Task: estimate the HSE06 result for Fe6ZnSi (P4/mmm).
Answer: lowest zone-centre optic mode frequency (negative when imaginary) 53.62 cm-1